Simulation summary

At the PET-OMat-S+D3(BJ) (machine-learned potential) level, scandium tantalate (C2/c, No. 15) (biaxial ε∥ = -3.6%, (001) plane) shows an average volume per atom of 10.7 Å³/atom.
At the r²SCAN level, Ca2Co3Zn (R-3m, No. 166) (remark: without LO-TO splitting) shows a highest Γ-point phonon frequency of 233 cm⁻¹.
According to DFT-LDA, cobalt mononitride (F-43m, No. 216) ([110] axis strained uniaxially by -3%) has a N(E) within ~0.2 eV of EF of 0.682 states/eV per atom, an average Fermi velocity of 5.093 10⁵ m/s, an elastic strain energy of 4.664 meV atom⁻¹ and a tension-positive uniaxial stress of -5.405 GPa.
At the GGA-PBEsol level, TaRh2 (Cmmm, No. 65) shows a N(E) within ~0.2 eV of EF of 0.494 states/eV per atom.
At the HSE06+D3(BJ) level, TiAs2O6F2 (P-3, No. 147) shows a calculated direct gap Eg,dir of 5.195 eV.
According to GGA-PBEsol, SrLa2Se4 (Fd-3m, No. 227) has a Hill shear modulus of 7.52 GPa, a Young's modulus (Voigt–Reuss–Hill average) of 21.33 GPa, an elastic stiffness coefficient c11 of 47.71 GPa, an elastic stiffness coefficient c12 of 41.96 GPa and an elastic stiffness coefficient c44 of 13.98 GPa.
According to GGA-PBEsol, Cs4BaSr3Bi4 (I-42m, No. 121) (biaxial ε∥ = +0.8%, (001) plane) has an average volume per atom of 49.9 Å³/atom.
According to r²SCAN, MgY2HfO6 (R-3, No. 148) has a me* of 0.71 m_e.